[HISS] monoclinic hafnium dioxide, complex formed by C substituting for O and a H interstitial defect (C_O–Hᵢ), 3-fold Hf-coordinated O site, mean distance 2.08 Å, total magnetic moment 0 μB for q = +3 and 1 μB for q = +2, metastable configuration for q = +3 (remark: it has rearranged away from the named sites; one charge is never the lowest (negative U); one vibration describes it poorly; from an extrapolated curve; such values missed their lab check): Huang–Rhys factor on the q = +2 potential energy surface, starting from the q = +3 structure = 100
[DD-r2SCAN] low quartz (silicon dioxide), complex formed by Ga substituting for Si and a H interstitial defect (Ga_Si–Hᵢ), overall spin moment 0 μB when the defect charge is 0, 1 μB when it is -1 (remark: it has rearranged away from the named sites; one charge is never the lowest (negative U); one vibration describes it poorly; from an extrapolated curve; such values missed their lab check): Huang–Rhys factor on the q = -1 potential energy surface, starting from the q = 0 structure = 81
[HSE] β-Si3N4 (space group P63/m), N on Si's site, net spin 0 μB at charge -3 and 1 μB at charge -4, in a metastable form at charge -3 (remark: a lower electronic state was found; one charge is never the lowest (negative U); the same atoms are lower as another defect; an unsure charge correction; one vibration describes it poorly; from an extrapolated curve; such values missed their lab check): Huang–Rhys factor on the q = -4 potential energy surface, starting from the q = -3 structure = 65